{"formula": "Co2MoNbSi2", "sg": "Pmn2_1", "xc": "DFT (LDA)", "remark": "doubtful: it includes the strain energy of another functional's geometry", "energy of mixing from NbCoSi and MoCoSi in the Pnma structure [meV/atom]": -5.451}